Calculated properties

r²SCAN predicts that a-Al<sub>2</sub>O<sub>3</sub> sandwiched between two TiN(001) electrodes (IF2) (remark: one small model of the interface) has an areal number density of N-Al interface bonds (electrode to oxide) of 6.0 per nm², an average length of interfacial N-Al bonds between electrode and oxide of 2.03 Å, an areal number density of Ti-O interface bonds (electrode to oxide) of 10.3 per nm² and an average length of interfacial Ti-O bonds between electrode and oxide of 2.15 Å.